First-principles data

Formula; Space group; Case; Theory; Remark; E_form [eV atom⁻¹]; experiment
La2W3O12; C2/c; -; r2SCAN meta-GGA; -; -2.87; formation enthalpy -4540 kJ/mol
tetragonal BaNi2As2; I4/mmm; -; r2SCAN meta-GGA; -; -0.75; -
ZnxNi1−xCr2O4 (x = 0.25); Fd-3m; randomly substituted solid solution; r2SCAN+U; -; -2.08; -
RuSi4P4; P1; -; r2SCAN meta-GGA; -; -0.41; -
Ag1−xRhx (x = 0.508); Fm-3m; randomly substituted solid solution; r2SCAN meta-GGA; -; 0.23; -
Ir1−xAlx (x = 0.746); Fm-3m; randomly substituted solid solution; r2SCAN meta-GGA; -; -0.47; -
CaxSr1−xSiO3 (x = 0.25); P-1; randomly substituted solid solution; r2SCAN meta-GGA; -; -3.25; -
RuxMn1−xSi (x = 0.75); P2_13; randomly substituted solid solution; r2SCAN meta-GGA; -; -0.58; -
V0.25Mo0.75P4; C2/c; random alloy; r2SCAN meta-GGA; -; -0.41; -
In7GaO12; C2/c; -; r2SCAN meta-GGA; -; -1.86; -
Ge3O4; P4_2/mbc; -; r2SCAN meta-GGA; -; -1.46; -
CdxGe1−xSe (x = 0.636); P6_3mc; randomly substituted solid solution; r2SCAN+rVV10; The cell didn't keep the structure that is given, since its atoms moved up to 2.4 Å from their sites, so its values are those of a distorted form; -0.44; -
ZnAl0.75Ga1.25O4; Fd-3m; random alloy; r2SCAN meta-GGA; -; -2.34; -
ScxV1−xNi2Sn (x = 0.75); Fm-3m; randomly substituted solid solution; r2SCAN meta-GGA; -; -0.45; -
GaTe1−xSex (x = 0.75); P6_3/mmc; randomly substituted solid solution; r2SCAN+rVV10; -; -0.60; -
Lu2Ru1.5Ti0.5O7; Fd-3m; random alloy; r2SCAN meta-GGA; -; -2.71; -
AlSb0.255P0.745; F-43m; random alloy; r2SCAN+rVV10; -; -0.56; -
Ti3MoC4; R-3m; -; r2SCAN meta-GGA; -; -0.75; -
ScGe0.733Ga0.267; Cmcm; random alloy; r2SCAN meta-GGA; -; -0.86; -
zircon-type ScAsO4; I4_1/amd; -; r2SCAN meta-GGA; -; -2.47; -
GaSnIBr4; C2/m; -; r2SCAN+rVV10; -; -0.76; -
ZnInSbF6; P3; -; r2SCAN+rVV10; -; -2.31; -
ZnMn2Se4; Fd-3m; -; r2SCAN meta-GGA; -; -0.77; -
GaAlP2; P-4m2; -; r2SCAN meta-GGA; -; -0.63; -
GaSnSe3; Cmc2_1; -; r2SCAN+rVV10; -; -0.51; -
CuPtF6; P-1; -; r2SCAN meta-GGA; -; -1.66; -
AgInxRh1−xO2 (x = 0.5); R-3m; randomly substituted solid solution; r2SCAN meta-GGA; -; -0.97; -
MoxSn1−xO2 (x = 0.25); P4_2/mnm; randomly substituted solid solution; r2SCAN+U; -; -1.98; -
MoxNb1−xSe2 (x = 0.5); R3m; randomly substituted solid solution; r2SCAN+rVV10; -; -0.87; -
GaxAs1−xP (x = 0.733); F-43m; randomly substituted solid solution; r2SCAN meta-GGA; The cell didn't keep the structure that is given, since its atoms moved up to 0.9 Å from their sites and it was strained by 7%, so its values are those of a distorted form; -0.22; -
3R-CuScO2; -; -; r2SCAN meta-GGA; -; -2.59; -
BxIr1−xAs (x = 0.933); F-43m; randomly substituted solid solution; r2SCAN meta-GGA; -; -0.03; -